First-principles data

| Crystal | Space group | System | Functional | Result |
|---|---|---|---|---|
| CSi7 | R3 | Al on the Si site (site 2 of 3), site fraction 1/28 | GGA-PBEsol | density of states within about 0.4 eV of the Fermi level 0.165 states/eV per atom |
| Ge2Si | P3m1 | neutral vacancy on the Ge sublattice (site 8 of 8), 36-atom simulation cell, Si-rich chemical potentials | GGA-PBE | formation energy 2.13 eV |
| ScInN2 | P4/mmm | - | GGA-PBEsol | formation energy -0.88 eV/atom |
| RbSrCO3F | P-6m2 | (11-20) facet, film thickness 10.5 Å | HSE | electron affinity 1.41 eV |